1. RbLaHgBr6 [P312, #149], under 1 GPa: LAK calculated band-gap energy 2.53 eV
2. CsRbLiGaH6 [P3m1, #156]: GGA-PBEsol calculated band-gap energy 1.29 eV